First-principles data

| Compound | Symmetry | Case | Functional | Electron work function [eV] |
|---|---|---|---|---|
| ZrTi2Sb | P42/mmc | (212) facet | r2SCAN | 3.56 |
| Zr5AlPb2 | I4/mcm | (211) facet | r2SCAN | 3.39 |